Computed values

[r²SCAN+rVV10 with HSE06 band edges] MoTeSe/MoxW1−xTe2 (x = 0.5) van der Waals heterostructure (remark: this method failed a lab check: barrier for holes): valence band offset Ev(Mo0.5W0.5Te2) − Ev(MoTeSe) = 0.774 eV
[r²SCAN+rVV10 with HSE06 band edges] HfSeS/MoTeSe van der Waals heterostructure (remark: this method failed a lab check: barrier for holes): valence band offset Ev(MoTeSe) − Ev(HfSeS) = 0.348 eV
[r²SCAN+rVV10 with HSE06 band edges] PtSeS/WS2 van der Waals heterostructure (remark: this method failed a lab check: barrier for holes): valence band offset Ev(WS2) − Ev(PtSeS) = 0.838 eV
[r²SCAN+rVV10 with HSE06 band edges] SnSe2 on HfSeS (remark: this method failed a lab check: barrier for holes): valence band offset Ev(HfSeS) − Ev(SnSe2) = 0.368 eV
[r²SCAN+rVV10 with HSE06 band edges] phosphorene/PbFI van der Waals heterostructure (remark: this method failed a lab check: barrier for holes): valence band offset Ev(PbFI) − Ev(phosphorene) = -1.586 eV
[r²SCAN+rVV10 with HSE06 band edges] GeH/HfS2 van der Waals heterostructure (remark: unreliable, as it has next to no gap; this method failed a lab check: barrier for holes): valence band offset Ev(HfS2) − Ev(GeH) = -1.704 eV
[r²SCAN+rVV10 with HSE06 band edges] MoSeS/PtSe2 van der Waals heterostructure (remark: this method failed a lab check: barrier for holes): valence band offset Ev(PtSe2) − Ev(MoSeS) = 0.423 eV
[r²SCAN+rVV10 with HSE06 band edges] MoxW1−xS2 (x = 0.25)/MoSi2N4 van der Waals heterostructure (remark: this method failed a lab check: barrier for holes): valence band offset Ev(MoSi2N4) − Ev(Mo0.25W0.75S2) = -0.011 eV